DFT results

Within PET-MAD-S 1.6 (machine-learned potential), AgZrZn2 in P4/mmm is found to have a formation energy of -0.2 eV per atom.
Within PBEsol, SrBiAgSe3 in Cmcm is found to have a formation energy of -0.8 eV per atom.
Within TM, Ag2CuAl in P4mm is found to have a formation energy of -0.1 eV per atom.
ZrTi3N2 in Amm2 was studied in PET-MAD-S 1.6 (machine-learned potential), where its formation energy equals -1.4 eV per atom.
Hf2CuNi3Al2 in P-4m2 was studied in r2SCAN, where its formation energy equals -0.6 eV per atom.
Within OFR2, AsOBr in P4/nmm (remark: doubtful: it includes the strain energy of another functional's geometry) is found to have a formation energy of -0.8 eV per atom.
ScRuGa in Imma was studied in r2SCAN, where its formation energy equals -0.6 eV per atom.
α-arsenic tritelluride was studied in PET-MAD-S 1.6+D3(BJ) (machine-learned potential), where its formation energy equals 0.0 eV per atom. As measured, As2Te3 (C2/m) has a formation enthalpy of -9 kcal/mol (298 K).
Within LDA, InAl2GaAsBi3 in Pm (remark: doubtful: it includes the strain energy of another functional's geometry) is found to have a formation energy of 0.0 eV per atom.
Within HSE06, SrCaCdTeO6 in Cm is found to have a formation energy of -2.0 eV per atom.
Sn2Pb2S3Se in Cm was studied in WC (remark: doubtful: it includes the strain energy of another functional's geometry), where its formation energy equals -0.5 eV per atom.
Within rVV10, Si3C in R-3m (remark: doubtful: it includes the strain energy of another functional's geometry) is found to have a formation energy of 0.3 eV per atom.
Fe3GaPb2 in P6/mmm was studied in MACE-MPA-0 (machine-learned potential), where its formation energy equals 0.2 eV per atom.
ZrRuNiGa in F-43m was studied in MACE-MPA-0 (machine-learned potential), where its formation energy equals -0.5 eV per atom.
CdGa4P4Te in R3m was studied in LDA (remark: doubtful: it includes the strain energy of another functional's geometry), where its formation energy equals -0.3 eV per atom.
Within HSE06, Pd2B in C2/m is found to have a formation energy of -0.3 eV per atom.